PBEsol predicts that AuMnP (space group P-62m) has a density of 10.37 g/cm³, an average nearest-neighbour interatomic distance of 2.400 Å, a length of lattice vector a of 6.749 Å, a c of 3.445 Å and a mean Au-site bond distance (CN = 4) of 2.514 Å. PBE gives NaSb3O9 (space group P6/mmm) (-2% biaxial strain in the (0001) plane) a volume per atom of 14 A^3/atom. PBE gives Ni5Te8 (space group P-3m1) a density of 7.707 g/cm³, an average nearest-neighbour interatomic distance of 2.608 Å, a length of lattice vector a of 7.830 Å, a c of 5.333 Å and a mean first-shell distance ⟨R⟩ for the Ni site of 2.624 Å. LDA predicts that Ba3O9W2 (space group R-3c) has a directional harmonic mean hole mass ⟨1/mh*⟩⁻¹ of 3.284 mₑ. PET-MAD-S 1.6+D3(BJ) (machine-learned potential) gives gamma-GaSe (space group R3m) a lowest optical-branch frequency at the BZ center (negative for an imaginary mode) of 57.63 cm⁻¹. PBE0@PBE predicts that a freestanding sheet of BrCdI (under an in-plane biaxial strain of +0.8%) has a calculated band-gap energy of 4.3 eV. PBEsol gives O2PbTeTi (space group I4mm) (20 GPa) a length of lattice vector a of 3.509 Å, a c of 11.84 Å, a density of 9.448 g/cm³, an average nearest-neighbour interatomic distance of 2.223 Å, a min. Ti–1NN distance of 1.947 Å and a longest Ti–neighbour distance in the first coordination sphere of 1.947 Å. PBE gives AlGaNSb (space group Pm) a density of 5.138 g/cm³, an average nearest-neighbour interatomic distance of 2.142 Å, a length of lattice vector a of 6.135 Å, a cell parameter along the b axis of 3.641 Å, a c of 6.727 Å and a cell angle beta (conventional cell) of 90.49 °. PW91 gives Hg2SeTe (space group P4/mmm) a D(E) averaged from about 0.2 eV below to about 0.2 eV above EF of 0.531 states/eV per atom and an average Fermi velocity of 6.939 10⁵ m/s. WC gives face-centered cubic Ti a bulk modulus of 117 GPa. Experimentally, Ti (P63/mmc) has a bulk modulus of 105.1 GPa (isothermal). r2SCAN predicts that C2N3TiZr4 (space group I4/mmm) has a D(E) averaged from about 0.2 eV below to about 0.2 eV above EF of 0.297 states/eV per atom. LDA predicts that Pt3Si2Zn3 (space group Pmmm) has a D(E) averaged from about 0.2 eV below to about 0.2 eV above EF of 0.281 states/eV per atom.